1. TiMn8Sr5Ba4O27 (R-3m, no. 166): r2SCAN largest atomic magnetic moment 2.40 Bohr magnetons, magnetic polarization J 0.00 T, energy advantage of parallel spin alignment over the best alternative arrangement -121 meV per magnetic atom
2. W2MnKO8 (P-1, no. 2): r2SCAN+U (remark: the magnetic order is undecided) largest atomic magnetic moment 3.34 Bohr magnetons, magnetic polarization J 0.25 T, energy advantage of parallel spin alignment over the best alternative arrangement 0.0 meV per magnetic atom
3. Ru4SrO12 (P2/m, no. 10): r2SCAN largest atomic magnetic moment 1.21 Bohr magnetons, magnetic polarization J 0.00 T
4. Eu2Sr2Te3 (R-3m, no. 166): r2SCAN+rVV10 (remark: the magnetic order is undecided) largest atomic magnetic moment 7.08 Bohr magnetons, magnetic polarization J 0.00 T, spin polarization ratio at the Fermi energy (absolute value) 0.00 %, energy advantage of parallel spin alignment over the best alternative arrangement 0.0 meV per magnetic atom